DFT results

Task: estimate the DD-PBE0 on HSE06 geometries result for Zr-site Ca neighboring O-site F in baddeleyite (O2Zr) (charge 0, spin 1/2, on the O site with 3 Zr at a mean 2.09 Å, about C1 symmetry, nucleus: Zr with 7 O at 1.99 to 2.35 Å, 2.14 Å from the atom with the most spin) (remark: this charge is never the stable one).
Answer: quadrupolar coupling constant of ⁹¹Zr -40.9 MHz and Voronoi spin population of the atom -0.012 electrons

Task: estimate the r2SCAN+rVV10//rev-vdW-DF2 result for CH3CH2OH* → CH3CH2O* + H* on Ru(0001) at a p-cymene precoverage of 0.6 nm⁻² (1.59 nm² cell, cymene: p-cymene) (remark: not checked against measurements).
Answer: ΔrE for separately adsorbed species -0.78 eV

Task: estimate the DD-r2SCAN result for Si-site Ti neighboring a vacant Si site in 4H-CSi in P6_3mc, #186 (in its lowest form at each charge) (remark: not checked against measurements).
Answer: relaxation volume at charge -2, Fermi level at the top of the valence band 8.1 Å³, defect relaxation volume in charge state -2 at EF = E_CBM 7.1 Å³, biaxial strain coefficient of the formation energy ((001) plane, tensile strain positive) in charge state -2, Fermi energy at the valence-band maximum -201 meV/%, minimum ∂E_form/∂ε over orientations, uniaxial tension along [100] with lateral relaxation, charge state -2, Fermi level at Ev -97 meV/% and maximum strain derivative of the defect formation energy over orientations, uniaxial tension along [100], charge state -2, Fermi level at the VBM -72 meV/%

Task: estimate the DD-PBE0 on HSE06 geometries result for Al on Zr's site next to F on O's site in HfZrO4 in Pc (polar orthorhombic phase, Hf and Zr in alternate (001) planes, charge -1, spin 1/2, on the O site with 1 Hf and 2 Zr at a mean 2.11 Å, about C1 symmetry, nucleus: Hf with 7 O at 2.06 to 2.28 Å, 3.57 Å from the atom with the most spin).
Answer: Voronoi spin population of the atom 0.004 electrons